Computed values

| Compound | Case | Theory | Remark | Transition-state energy relative to the adsorbed state [eV] |
|---|---|---|---|---|
| α-cristobalite SiO2(101) with 4.9 single silanols per nm² | reaction La-O-H* + Hf(NMe2)4 → La-O-Hf(NMe2)3* + HNMe2 (next cycle's ligand exchange; following O-H* + LaCp3 → O-La(C5H5)2* + CpH and then O-La(C5H5)2* + H2O → O-La(C5H5)(OH)* + CpH and then O-La(C5H5)(OH)* + H2O → O-La(OH)2* + CpH; the grafted La is bonded to two O and two OH of the surface), 1.63 nm² cell | ωB97M-V//r2SCAN+rVV10 | r2SCAN+rVV10 missed its lab check on barriers; a barrierless path may exist; a lower path may exist; other bonds change too | 0.88 |